DFT-r2SCAN gives SrFe2Rh3 (P6/mmm) an orbital-resolved DOS at EF for Sr 4d (eV⁻¹ per Sr atom) of 0.13, an orbital-resolved DOS at EF for Fe 3d (eV⁻¹ per Fe atom) of 0.48 and an orbital-resolved DOS at EF for Rh 4d (eV⁻¹ per Rh atom) of 0.70.
r2SCAN+rVV10 predicts that SrY4Te6 (Cmcm) has an orbital-resolved DOS at EF for Sr 4d (eV⁻¹ per Sr atom) of 0.070, an orbital-resolved DOS at EF for Y 4d (eV⁻¹ per Y atom) of 0.74, an orbital-resolved DOS at EF for Te 5s (eV⁻¹ per Te atom) of 0.003 and an orbital-resolved DOS at EF for Te 5p (eV⁻¹ per Te atom) of 0.067.
DFT-r2SCAN gives Sr2Pd4In3Sn (P-4m2) an orbital-resolved DOS at EF for Sr 4d (eV⁻¹ per Sr atom) of 0.41, an orbital-resolved DOS at EF for Pd 4d (eV⁻¹ per Pd atom) of 0.20, an orbital-resolved DOS at EF for In 5s (eV⁻¹ per In atom) of 0.082, an orbital-resolved DOS at EF for In 5p (eV⁻¹ per In atom) of 0.52, an orbital-resolved DOS at EF for Sn 5s (eV⁻¹ per Sn atom) of 0.039 and an orbital-resolved DOS at EF for Sn 5p (eV⁻¹ per Sn atom) of 0.58.
DFT-r2SCAN gives Mg2RuIn (Immm) an orbital-resolved DOS at EF for Ru 4d (eV⁻¹ per Ru atom) of 0.52, an orbital-resolved DOS at EF for In 5s (eV⁻¹ per In atom) of 0.015 and an orbital-resolved DOS at EF for In 5p (eV⁻¹ per In atom) of 0.22.
DFT-r2SCAN gives ScPt2Ga (P6_3/mmc) an orbital-resolved DOS at EF for Sc 3d (eV⁻¹ per Sc atom) of 0.75, an orbital-resolved DOS at EF for Pt 5d (eV⁻¹ per Pt atom) of 0.22, an orbital-resolved DOS at EF for Ga 4s (eV⁻¹ per Ga atom) of 0.039 and an orbital-resolved DOS at EF for Ga 4p (eV⁻¹ per Ga atom) of 0.76.
DFT-r2SCAN gives Ni14GaAl (P4/mmm) an orbital-resolved DOS at EF for Ni 3d (eV⁻¹ per Ni atom) of 1.12, an orbital-resolved DOS at EF for Ga 4s (eV⁻¹ per Ga atom) of 0.060, an orbital-resolved DOS at EF for Ga 4p (eV⁻¹ per Ga atom) of 0.19 and an orbital-resolved DOS at EF for Al 3p (eV⁻¹ per Al atom) of 0.19.
r2SCAN+rVV10 predicts that Y4In3Te8 (C2/m) has an orbital-resolved DOS at EF for Y 4d (eV⁻¹ per Y atom) of 0.67, an orbital-resolved DOS at EF for In 5s (eV⁻¹ per In atom) of 0.65, an orbital-resolved DOS at EF for In 5p (eV⁻¹ per In atom) of 0.14, an orbital-resolved DOS at EF for Te 5s (eV⁻¹ per Te atom) of 0.016 and an orbital-resolved DOS at EF for Te 5p (eV⁻¹ per Te atom) of 0.20.
DFT-r2SCAN predicts that CaMgAu6 (P4/mmm) has an orbital-resolved DOS at EF for Ca 3d (eV⁻¹ per Ca atom) of 0.28 and an orbital-resolved DOS at EF for Au 5d (eV⁻¹ per Au atom) of 0.092.